With r²SCAN, we obtain for a N vacancy adjacent to a B-for-Al substitution in 2H-AlN (charge +1, Cs symmetry, local vibrational mode: the highest of 2) (remark: may lie within the host's longitudinal optical band) a harm. freq. of 950 1/cm, a harmonic LVM frequency for ¹⁰B instead of ¹¹B at the defect B site of 978 1/cm and a ν̃_harm (¹⁴N → ¹⁵N at an N 1.53 Å from the defect B) of 946 1/cm. With r²SCAN, we obtain for the N interstitial adjacent to a Ti-for-Si substitution in 4H-SiC (P6<sub>3</sub>mc) (4H polytype, charge +2, Cs symmetry, local vibrational mode: the only one, mainly a stretch of C-N) a harm. freq. of 1556 1/cm, a harmonic frequency ω with nitrogen-15 substituted for the defect's nitrogen-14 atom of 1532 1/cm and an ω<sub>harm</sub> (one ¹²C → ¹³C, 1.26 Å from defect N) of 1523 1/cm. With GGA-PBEsol, we obtain for the band of the symmetric C-H stretch of CH3 bonded to Si (3 modes per cell) at the reacting site after the step SiMe3(NMe2) → SiMe3* + NMe2* on bare Cu(100) (1.0 nm² cell) (remark: such values missed their lab check in r2SCAN+rVV10; the product may have lower forms) a mean harmonic wavenumber weighted by IR intensity of 2910 1/cm. Calculations on the band of the rock of NH2 bonded to Si (the highest in wavenumber of 3 such; one mode per cell) at the reacting site before the step N-H* + N-Hf(NH2)3* → (N)2Hf(NH2)2* + NH3 (earlier: HfCl4 binds at N-H and loses Cl as HCl, then NH3 replaces the grafted group's Cl with NH2, releasing HCl (three times)) on β-Si<sub>3</sub>N<sub>4</sub>(0001) with NH<sub>2</sub> and NH coverages of 6.0 and 6.0 nm⁻² (slab model with a cell area of 1.5 nm²) with rev-vdW-DF2 (remark: such values missed their lab check in r2SCAN+rVV10) yield a harm. freq. of 958 1/cm. Calculations on the band of the bend of OH bonded to two Hf (the highest in wavenumber of 3 such; 4 modes per cell) on HfO<sub>2</sub>(001) (monoclinic, hydroxylated, 7.6 bridging OH/nm²) (slab model with a cell area of 1.1 nm²) with r2SCAN+rVV10 (remark: such values missed their lab check in r2SCAN+rVV10) yield a mean harmonic wavenumber weighted by IR intensity of 1108 1/cm and a harmonic freq. (deuterated, H → D) of 801 1/cm. Calculations on a loss peak (mostly the O-H stretch of hydrogen-bonded OH bonded to two Al; the higher in wavenumber of 2 such) in the infrared difference spectrum (after less before, reacting groups only, field normal to the surface, 20 cm-1 line width) of the step O-H* + HfCl4 → O-HfCl3* + HCl on amorphous Al2O3 with 7.2 OH per nm² (1.1 nm² cell) with r2SCAN+rVV10 (remark: such values missed their lab check in r2SCAN+rVV10; one small patch, and a learned potential made the glass; other bonds also changed, which the equation doesn't show; the product may have lower forms) yield a harm. freq. of 3563 1/cm. Calculations on the band of the Si-H stretch of SiH bonded to three Si (the lower in wavenumber of 2 such; one mode per cell) at the reacting site after the step H2O(g) → OH* + H* (at two bonded surface atoms (bare Si and bare Si)) on Si(110) with adsorbed H covering the rest of the surface (slab model with a cell area of 1.3 nm²) with rev-vdW-DF2 (remark: the product may have lower forms) yield a harm. freq. of 2016 1/cm. Calculations on a Cl-for-O substitution adjacent to a Be-for-Ga substitution in beta-Ga<sub>2</sub>O<sub>3</sub> (charge +2, at a 4-fold site of Ga and a 3-fold site of O, C1 symmetry, local vibrational mode: the highest of 2) with RPBE at r2SCAN's lattice (remark: its lab check passed, but had no case like this; the ground state's spin is unsure) yield a harm. freq. of 908 1/cm. Calculations on a Sn-for-In substitution adjacent to a Be-for-In substitution in zinc blende InP (F-43m) (charge 0, Cs symmetry, local vibrational mode: the 4th highest of 6, in a phonon gap) with r²SCAN (remark: its lab check passed, but had no case like this) yield a harm. freq. of 248 1/cm. Calculations on the band of the rock of CH3 bonded to Si (mixed with the antisymmetric Si-C stretch of CH3 bonded to Si; the 3rd highest in wavenumber of 3 such; 2 modes per cell) at the reacting site before the step O-SiMe3* + ZrCl4 → O-ZrCl3* + SiMe3Cl (earlier: SiMe3(NMe2) binds at O-H and loses NMe2 as HNMe2) on α-cristobalite SiO<sub>2</sub>(101) slab bearing 4.9 single silanols (≡Si-OH) per square nanometer of surface (slab model with a cell area of 1.6 nm²) with r2SCAN+rVV10 (remark: such values missed their lab check in r2SCAN+rVV10; less sure, as it couples to atoms that were held) yield a mean harmonic wavenumber weighted by IR intensity of 666 1/cm and a harmonic freq. (deuterated, H → D) of 502 1/cm. With rev-vdW-DF2, we obtain for the band of the symmetric N-C stretch of CH2 bonded to C and N (mixed with the N-Si stretch of SiH2 bonded to N and O; rock of CH3 bonded to C; the lower in wavenumber of 2 such; one mode per cell) at the reacting site before the step O-SiH2(NEt2)* + H2O → O-SiH2(OH)* + HNEt2 (earlier: SiH2(NEt2)2 binds at O-H and loses NEt2 as HNEt2) on amorphous InGaZnO<sub>4</sub> surface with 6.9 OH groups per nm² (slab model with a cell area of 1.2 nm²) (remark: such values missed their lab check in r2SCAN+rVV10; one small patch, and a learned potential made the glass) a harm. freq. of 642 1/cm. With HSE06 at r2SCAN's lattice, we obtain for the H interstitial adjacent to a C-for-As substitution in cubic BAs (charge -1, C3v symmetry, local vibrational mode: the 2nd highest of 7 found about its light atoms, a bend or wag of H across its bond to B, 2-fold degenerate) (remark: further local modes may be missing) a harmonic frequency calculated in the 64-atom host supercell with one k-point of 910 1/cm. Calculations on the O interstitial adjacent to a substitutional Si atom in diamond-cubic Ge (at the measured lattice, charge 0, Cs symmetry, local vibrational mode: the 2nd highest of 4) with RPBE yield a harmonic frequency calculated in the 64-atom host supercell with one k-point of 476 1/cm. With PBEsol at r2SCAN's lattice, we obtain for a Cu-for-Zn substitution adjacent to an Al-for-Zn substitution in zincite (ZnO) (charge +1, Cs symmetry, local vibrational mode: the highest of 7, mainly a stretch of O-Al) (remark: its lab check passed, but had no case like this) a harm. freq. of 694 1/cm. Calculations on an O-for-P substitution adjacent to a Cd-for-Ga substitution in zinc blende GaP (charge 0, C3v symmetry, local vibrational mode: the only one, in a phonon gap) with RPBE at r2SCAN's lattice (remark: its lab check passed, but had no case like this) yield a harmonic frequency calculated in the 64-atom host supercell with one k-point of 283 1/cm. Calculations on the band of the symmetric stretch of H bonded to Ru and Si (mixed with the antisymmetric stretch of H bonded to Ru and Si; 2 modes per cell) at the reacting site before the step SiH3* → SiH2* + H* (earlier: SiH4 dissociates at its bond to H) on pristine Ru(0001) (slab model with a cell area of 1.0 nm²) with rev-vdW-DF2 (remark: such values missed their lab check in r2SCAN+rVV10; other bonds also changed, which the equation doesn't show) yield a mean harmonic wavenumber weighted by IR intensity of 1736 1/cm. With r2SCAN+rVV10, we obtain for the band of the C-H stretch of CH3 bonded to three Mo (one mode per cell) at the reacting site after the step GaMe3 → GaMe2* + Me* on bare Mo(110) (1.1 nm² cell) (remark: such values missed their lab check in r2SCAN+rVV10; the product may have lower forms) a harm. freq. of 2913 1/cm, an anharmonic wavenumber estimated from a Morse potential of 2771 1/cm and a harmonic freq. (deuterated, H → D) of 2140 1/cm. Calculations on the band of the bend of SH bonded to Zn (one mode per cell) at the reacting site before the step S-H* + HfCl4 → S-HfCl3* + HCl on zinc-blende ZnS(110), with one H2S for each top Zn, a third of them split into SH and H (1.2 nm² cell) with rev-vdW-DF2 yield a harm. freq. of 565 1/cm. With r²SCAN, we obtain for a N interstitial adjacent to a N interstitial in hexagonal GaN (charge 0, C1 symmetry, local vibrational mode: the highest of 7 found about its light atoms, shared by the defect's N and N) a harm. freq. of 1555 1/cm and a harmonic frequency with ¹⁵N substituted for ¹⁴N at both N atoms of the defect of 1503 1/cm. Calculations on a gain peak (mostly the C-H stretch of CH3 bonded to N; the higher in wavenumber of 2 such) in the infrared difference spectrum (after less before, reacting groups only, field normal to the surface, 20 cm-1 line width) of the step SiMe3(NMe2) → SiMe3* + NMe2* on bare hexagonal La2O3(0001) (1.2 nm² cell) with r2SCAN+rVV10 (remark: such values missed their lab check in r2SCAN+rVV10; the product may have lower forms) yield a harm. freq. of 2991 1/cm. With HSE06 at r2SCAN's lattice, we obtain for the H interstitial adjacent to a Na-for-Cd substitution in zinc blende CdTe (charge 0, C3v symmetry, local vibrational mode: the 2nd highest of 4, a bend or wag of H across its bond to Te, 2-fold degenerate) a harmonic frequency calculated in the 64-atom host supercell with one k-point of 398 1/cm. With r²SCAN, we obtain for the H interstitial adjacent to a F-for-O substitution in C-type Sc<sub>2</sub>O<sub>3</sub> (charge 0, C1 symmetry, local vibrational mode: the 2nd highest of 3) a harm. freq. of 1248 1/cm, a harmonic frequency calculated in the 80-atom host supercell with one k-point of 1284 1/cm and a harmonic frequency with the defect's H replaced by D of 899 1/cm. Calculations on a Si-for-Y substitution adjacent to a F-for-O substitution in bixbyite Y<sub>2</sub>O<sub>3</sub> (charge -1, C1 symmetry, local vibrational mode: the 2nd highest of 2, mainly a stretch of O-Si) with HSE06 at r2SCAN's lattice (remark: its lab check passed, but had no case like this) yield a harm. freq. of 728 1/cm. Calculations on the band of the skeletal bend at C bonded to Ni, O and Rh (mixed with the skeletal bend at Ni bonded to three C and three Rh; skeletal bend at Rh bonded to C, Ni and 9 Rh; the higher in wavenumber of 2 such; 3 modes per cell) at the reacting site after the step Ni(CO)4 → Ni(CO)3* + CO* on bare Rh(111) (1.0 nm² cell) with r2SCAN+rVV10 (remark: such values missed their lab check in r2SCAN+rVV10; the product may have lower forms) yield a mean harmonic wavenumber weighted by IR intensity of 403 1/cm.